1. Al2HfVN4 in R3m: SevenNet-l3i5 (machine-learned potential) G_Hill 99.34 GPa, isotropic Young's modulus in the Voigt–Reuss–Hill (VRH) scheme 268.7 GPa, stiffness matrix element C11 403.7 GPa, stiffness matrix element C12 236.2 GPa, stiffness matrix element C13 239.6 GPa, stiffness matrix element C33 511.9 GPa